Simulation summary

Within optB88-vdW//rev-vdW-DF2, Hf/N-terminated HfN(100) with adsorbed CO$_{2}$ (remark: the same calculation in rev-vdW-DF2 missed its lab check; the program warned about an electronic state) is found to have an energy of adsorption (negative = exothermic) of -1.83 eV and an E$_{form}$ (ref. H$_{2}$O(g), CH$_{4}$(g), H$_{2}$(g)) of 0.04 eV. Within rev-vdW-DF2, SiF$_{2}$ adsorbed on the Si-terminated NiSi$_{2}$(111) surface (remark: this method missed its lab check) is found to have an energy of adsorption (negative = exothermic) of -1.43 eV and an E$_{form}$ (ref. HF(g), SiH$_{4}$(g), H$_{2}$(g)) of -2.53 eV. Within HSE06-D3//r²SCAN+rVV10, RuCp2 adsorbed on Si(111), with one H on each top Si atom (coverage 0.87 per nm², intact) (remark: not checked against measurements) is found to have an adsorption energy, defined as E(adsorbate/surface) − E(surface) − E(free adsorbate) of -0.53 eV. Within RPBE//rev-vdW-DF2, Al(N(CH$_{3}$)$_{2}$)F$_{2}$ adsorbed at the (110) face of Al$_{3}$Ti with Al termination (remark: the same calculation in rev-vdW-DF2 missed its lab check) is found to have an energy of adsorption (negative = exothermic) of -1.52 eV and an E$_{f}$ [Al(s)/CH$_{4}$(g)/NH$_{3}$(g)/HF(g)/H$_{2}$(g) references] of -1.92 eV. Within r²SCAN+rVV10, dicobalt hexacarbonyl tert-butylacetylene adsorbed on bare Cu(111) (coverage 0.67 per nm², intact) (remark: this method missed its lab check; partly dissociated, with a bond stretched by over 18%) is found to have an adsorption energy, defined as E(adsorbate/surface) − E(surface) − E(free adsorbate) of -2.26 eV. AlMe2Cl adsorbed on chlorinated rutile TiO2(110), with 2.6 terminal Cl and 2.6 bridging Cl per nm² (coverage 0.87 per nm², intact) was studied in RPBE-D3//r²SCAN+rVV10 (remark: not checked against measurements; depends on the slab's thickness; counts from the monomer, though the vapour can be largely dimers; at best metastable, as a reacted form is lower in r2SCAN+rVV10), where its adsorption energy, defined as E(adsorbate/surface) − E(surface) − E(free adsorbate) equals -1.32 eV. MoCl5 adsorbed on hydroxylated monoclinic HfO2(-111), with 2.3 terminal OH and 2.3 bridging OH per nm² (coverage 0.76 per nm², intact) was studied in rev-vdW-DF2//r²SCAN+rVV10 (remark: not checked against measurements; partly dissociated, with a bond stretched by over 18%; a bond of the surface opens), where its adsorption energy, defined as E(adsorbate/surface) − E(surface) − E(free adsorbate) equals -2.61 eV. Within optB88-vdW//rev-vdW-DF2, cyclo[C(CH2CH3)CH2CH2CH2CH] adsorbed on Co(0001) (remark: the same calculation in rev-vdW-DF2 missed its lab check) is found to have an energy of adsorption (negative = exothermic) of -1.07 eV and a formation energy referenced to gas-phase CH$_{4}$ and H$_{2}$ of 4.81 eV. Within r²SCAN+rVV10//rev-vdW-DF2, C$_{2}$H$_{2}$ adsorbed on the Mo (111) facet (remark: the same calculation in rev-vdW-DF2 missed its lab check) is found to have an energy of adsorption (negative = exothermic) of -3.78 eV and a formation energy referenced to gas-phase CH$_{4}$ and H$_{2}$ of 1.13 eV. Within r²SCAN+rVV10, dicobalt hexacarbonyl tert-butylacetylene adsorbed on β-Si3N4(0001) with 6.0 OH and 6.0 NH per nm² (coverage 0.67 per nm², intact) (remark: not checked against measurements; the surface is metastable, as it has a lower form) is found to have an adsorption energy, defined as E(adsorbate/surface) − E(surface) − E(free adsorbate) of -0.87 eV. Within rev-vdW-DF2//r²SCAN+rVV10, SiCl$_{4}$ adsorbed on fluorinated wurtzite ZnO(0001), with 5.6 bridging F per nm² (coverage 0.92 per nm², intact) (remark: not checked against measurements; the slab has an unscreened polarization field; at best metastable, as a reacted form is lower in r2SCAN+rVV10; a bond of the surface opens) is found to have an adsorption energy, defined as E(adsorbate/surface) − E(surface) − E(free adsorbate) of -1.08 eV. Within vdW-DF2, pyrrole adsorbed on TiN(111), with a full layer of O in the places of the next N, and H on one O in three (coverage 1.08 per nm², intact) (remark: not checked against measurements; an idealized termination) is found to have an adsorption energy, defined as E(adsorbate/surface) − E(surface) − E(free adsorbate) of -0.56 eV.